Computed values

- K₂AuYCl₆ (space group Fm3̄m, cubic): r2SCAN meta-GGA mass per unit volume 3.207 g/cm³, nearest-neighbor distance averaged over all atoms 2.848 Å, lattice parameter along the a axis 10.61 Å, ⟨d⟩ from the Y site to its 6 NNs 2.612 Å